Calculated properties

| crystal | space group | system | theory | remark | result |
|---|---|---|---|---|---|
| Pt2Ga3Al | Pn-3m | - | r2SCAN+rVV10 | - | width of the hyperbolic range of photon energy 0.00 eV; least plasma energy over polarisations 8.03 eV |
| ScTiIr | Pnma, orthorhombic | - | PBE, from the Fermi surface | - | mean plasma frequency 2.55 eV |
| Te$_{3}$SeO$_{8}$ | P2$_{1}$, monoclinic | - | r2SCAN+rVV10 | - | density 5.72 g/cm³; energy above competing phases 16 meV/atom; cohesive energy 3.78 eV/atom |
| Fr$_{2}$Pb$_{2}$O$_{3}$ | I2$_{1}$3, cubic | - | r2SCAN+rVV10 | - | volume 27 Å³ per atom |
| Mg$_{2}$Pd$_{2}$Sn | R$\bar{3}$m, rhombohedral | wavelength: 633, thickness: 10 | PBEsol | - | redness a* less yellowness b* 7 |
| AuAl$_{8}$ | Cmmm, orthorhombic | - | r2SCAN | - | volume 17 Å³ per atom |
| Li$_{2}$AgCl$_{3}$ | P$\bar{3}$m1, trigonal | - | PBEsol | - | share of the other modes' expansion at 300 K that stiffening modes cancel, by PBEsol 5 %; adiabatic warming under pressure at 300 K by PBEsol 16.4 K/GPa |
| Ho$_{5}$Mg$_{3}$P$_{5}$S$_{2}$ | P3m1, trigonal | - | PBEsol | 4f moments left out | magnetic moment 0.0 μB per atom |